First-principles data

[v2-sregTM] alpha-elemental chromium: N(E) within ~0.4 eV of EF = 0.753 states/eV per atom